Computed values

PET-OMat-S (machine-learned potential) gives GaO8ScTa2 (Imm2) (at a pressure of 2.5 GPa) a volume per atom of 11.6 A^3/atom.